First-principles data

[diffusion Monte Carlo on cohesion (with LDA's fixed nodes, against r²SCAN)] Cs20P6TeCl14 [P-3]: correction by diffusion Monte Carlo to the cohesive energy = 0.08 eV per atom
[r²SCAN+rVV10] O6Sn2Te [P21/c, monoclinic], nonmagnetic calculation: density = 6.54 g/cm³, cohesive energy = 4.54 eV/atom
[r²SCAN] Mg2BeO3 [P-62m]: energy of formation = -2.69 eV/atom
[r²SCAN] N4NaTaW [Pnma, orthorhombic]: net moment = 0.00 μB/atom
[r²SCAN+rVV10] Ga2S5Si [Imm2, orthorhombic]: volume = 21.1 Å³/atom
[r²SCAN+U] BaFe2O6Ti [C2/c, monoclinic]: largest atomic moment = 3.73 μB, magnetisation = 0.00 T, lead of parallel spins over the best other order = -168 meV per magnetic atom
[r²SCAN+U] CaNiO4Sc [P21/c, monoclinic]: density = 4.53 g/cm³, energy above competing phases = 46 meV/atom
[r²SCAN] As4CuFe3Mg [P-43m, cubic]: net moment = 0.00 μB/atom
[r²SCAN] Al2Co2Ge2Mn2Sr [I4mm, tetragonal]: shear modulus = 60 GPa, Young's modulus = 142 GPa
[the RPA on the bulk modulus (on r²SCAN's orbitals)] 6H-silicon carbide [P63mc, hexagonal]: bulk modulus by the RPA = 224 GPa; vs experiment: bulk modulus = 216.5 GPa (6H, ultrasonic)
[r²SCAN+U] Li2FeMoO4 [I-4m2]: net moment = 0.00 μB/atom
[r²SCAN] La2Zr2O7 (lanthanum zirconate) [Fd-3m, cubic], (211) surface plane: surface energy = 1.71 J/m2
[PBEsol+DMFT at 600 K with a fixed double counting, paramagnetic] Co3Ga12Mn [Amm2, orthorhombic], double counting: fixed, bands: pbesol, kelvin: 600: paramagnet's gap by DMFT = 0.0 eV, mass enhancement by DMFT = 1.36, electronic heat capacity coefficient γ by DMFT, per formula unit = 27.6 mJ/(mol K²), lasting local moment by DMFT = 0.59 μB, instantaneous local moment by DMFT = 1.97 μB
[r²SCAN] Ba2GaLaS5 [Pnma, orthorhombic]: energy of formation = -2.03 eV/atom
[r²SCAN+rVV10] Ge2S5 [Cm, monoclinic], nonmagnetic calculation: computed least direct gap = 1.53 eV
[r²SCAN] Ti3Mo2C3N2 [P63/mmc]: net moment = 0.00 μB/atom